Calculated properties

CHCHCHCHC* ⟶ CHCHCHCH* + C* dissociation on the Si-terminated (111) facet of TiSi₂ (C54 phase) by harmonic transition-state theory on optB88-vdW//rev-vdW-DF2 (remark: the same calculation in rev-vdW-DF2 missed its lab check on barriers; the surface itself rearranges) -> log10 k_fwd (s⁻¹) at 200 °C 1.7, log10 k_fwd (s⁻¹) at 300 °C 3.6, log10 k_fwd (s⁻¹) at 400 °C 4.9, log10 of the reverse reaction rate per site in s⁻¹ at unit coverages and 300 °C 5.9